First-principles data

We ran r²SCAN+SOC on the neutral V$_{\mathrm{Zr}}$ defect in Zr$_2$NiAl$_8$ (P4/mmm, no. 123) (33-atom host supercell) and found that its DOS within ~0.4 eV of E$_F$ is 0.321 states/eV per atom.

We ran optB88-vdW on A15 Nb$_3$Ge and found that its DOS within ~0.4 eV of E$_F$ is 1.114 states/eV per atom.

When Ca substituting for Sr in Sr3Ta4O12 (Im-3) (1 in 6) is calculated with r²SCAN, the DOS within ~0.4 eV of E$_F$ is 0.166 states/eV per atom.

When Sr$_4$RuFeO$_8$ (Cmmm, no. 65) is calculated with GGA-PBEsol, the DOS within ~0.4 eV of E$_F$ is 0.387 states/eV per atom, the spin polarisation near the Fermi level is -42.92 % and the largest local spin magnetic moment μ$_{spin}$ is 2.246 Bohr magnetons.

We ran r²SCAN on TaV$_5$CrGa (Pmm2, no. 25) and found that its DOS within ~0.4 eV of E$_F$ is 1.020 states/eV per atom, its VRH shear modulus G is 77.36 GPa, its Hill-averaged Young's modulus is 205.2 GPa, its mixing energy relative to V$_6$CrGa and Ta$_6$CrGa in the Pm$\bar{3}$ structure is 38.96 meV atom⁻¹, its polycrystalline Poisson's ratio ν (Hill average) is 0.326 and its polycrystalline longitudinal elastic wave velocity v$_l$ is 5.968 km/s.

We ran rVV10 on the Sc$_{\mathrm{Ta}}$ defect in TaS$_2$ (R$\bar{3}$m, no. 166) (x_Sc = 14.3%) (remark: doubtful: the cells may differ in a second way, such as a distortion that only some of them made, so their differences needn't come from the stated change) and found that its DOS within ~0.4 eV of E$_F$ is 0.349 states/eV per atom.

We ran LDA on the In$_{\mathrm{Au}}$ defect in Y$_2$Rh$_3$Au (R$\bar{3}$m, no. 166) (substitution level 1/4) and found that its DOS within ~0.4 eV of E$_F$ is 0.786 states/eV per atom.

When a neutral Al vacancy (next to 8 Al, 2 Cu and 2 Ti) in TiAgCuAl9 (P4mm) (24-atom cell) is calculated with mBEEF, the DOS within ~0.4 eV of E$_F$ is 0.451 states/eV per atom.